Calculated properties

Formula; Symmetry; Functional; Remark; Energy of mixing ΔE_mix (reference states: ZnO and CdO, both in space group P63mc) [meV per atom]
CdZn2O3; #36; CAM-B3LYP; doubtful: it includes the strain energy of another functional's geometry; 4.114